Computed values

Formula & Symmetry & Method & Result \\
\hline
Mn2CoAl & P4mm, No. 99 & DFT-LDA & density of states within about 0.2 eV of the Fermi level 1.085 states/eV per atom; mean Fermi velocity 1.603 10⁵ m/s; spin polarisation near the Fermi level 27.22 %; largest spin moment on one atom 2.703 μB \\
Mo2Nb3N5 & P-6m2 & LDA (VWN) & density of states within about 0.2 eV of the Fermi level 0.414 states/eV per atom \\